First-principles data

At the HSE06 hybrid DFT level, Mg3Se2S (space group P-3m1) shows a calculated least direct gap of 3.73 eV and a calculated band gap with spin-orbit coupling of 2.67 eV.

At the HSE06 hybrid DFT level, triclinic La8Bi7IO32 (space group P1, No. 1) shows a net moment of 0.00 μB per atom.

According to r2SCAN meta-GGA, BaFe10Ge5 (space group P4/m) has a calculated band gap of 0.00 eV.

At the r2SCAN meta-GGA level, monoclinic calcium hafnium sulfide CaHf7S12 (space group C2, No. 5) shows a density of 6.79 g/cm³, an energy above competing phases of 48 meV/atom, a cohesive energy of 5.90 eV/atom and a states at Fermi level of 0.35 per eV per atom.

At the HSE06 with spin-orbit coupling level, stannite Cu2CdSiTe4 (space group I-42m) shows a calculated band gap of 1.05 eV.

According to r2SCAN+D4, trigonal LiBiSI2 (0001) (space group P3m1, No. 156) has a surface energy of 0.17 J/m².

According to HSE06 hybrid DFT, orthorhombic thallium tungsten oxide Tl2WO6 (space group Aea2, No. 41) has a calculated band gap of 1.34 eV.

At the r2SCAN+U level, orthorhombic magnesium nickel platinum oxide Mg8Ni15PtO24 (space group Cmm2, No. 35) shows a net moment of 0.04 μB per atom.

According to HSE06 hybrid DFT, Ba2TiS4 (space group Pnma) has a calculated least direct gap of 2.98 eV and a calculated band gap with spin-orbit coupling of 2.97 eV.

According to r2SCAN meta-GGA, tetragonal sodium palladium silicide Na3Pd13Si2 (space group P4/mmm, No. 123) has an energy of formation of -0.26 eV per atom.

At the r2SCAN meta-GGA level, monoclinic hafnium lead carbide Hf4Pb2C3 (space group C2/m, No. 12) (without spin polarization) shows a density of 12.34 g/cm³, a cohesive energy of 6.77 eV/atom and a states at Fermi level of 0.298 per eV per atom.

According to r2SCAN meta-GGA, MgAlF5 (space group C2/c) has a net moment of 0.00 μB per atom.

According to r2SCAN meta-GGA, orthorhombic potassium nickel arsenide K2NiAs2 (space group Cmcm, No. 63) has an energy of formation of -0.35 eV per atom.

According to HSE06+D3, tetragonal BaGeP2 (space group I-42d, No. 122) has a net moment of 0.00 μB per atom.

At the r2SCAN meta-GGA level, orthorhombic ordered PbZr0.2Ti0.8O3 (space group Cmm2, No. 35) shows an energy of formation of -2.57 eV per atom.

According to r2SCAN meta-GGA, orthorhombic cerium boride CeB (space group Cmcm, No. 63) has a bulk modulus of 45 GPa.